First-principles data

decomposition of adsorbed MoO2(NH)Cl2 to adsorbed MoO2Cl2 and NH over the Mo/N-terminated (001) surface of β-Mo2N
functional: rev-vdW-DF2
dTS(Mo-N), breaking bond: 2.46 Å
transition-state imaginary-mode wavenumber with immobile slab atoms, sign dropped: 243 cm-1
Bader charge on the adsorbate in the transition state (net): -1.96 e
ΔZPE‡ (forward): -0.02 eV